Computed values

MGGAC run on ordered CdS0.6Se0.4 (space group Immm) finished: calculated widest gap near the Fermi level = 0.955 eV, calculated gap between filled and empty levels = 0.955 eV
r2SCAN+SOC run on rhombohedral Ir3Te8, Te-site I (4-fold site), 1 in 32 (remark: doubtful: it includes the strain energy of another functional's geometry) finished: substitution energy = 0.85 eV